Computed values

Compound  Symmetry  Case  Method  Remark  Highest zone-center phonon frequency [cm-1]
GaBrI2  P-1  at 4 GPa  HSE06+D3  without LO-TO splitting  305
TiVTa₂C₄  P2/m  -  PET-MAD-S 1.6 (machine-learned potential)  without LO-TO splitting  697
ScGa₃Al₄N₈  P3m1  -  DFT-r2SCAN  without LO-TO splitting  838
Ti₅W₄  P3̄m1  -  PET-MAD-S 1.6 (machine-learned potential)  without LO-TO splitting  252